HSE06 gives In2Sn2IBr5 (space group Cm, monoclinic) a computed band gap of 2.4 eV.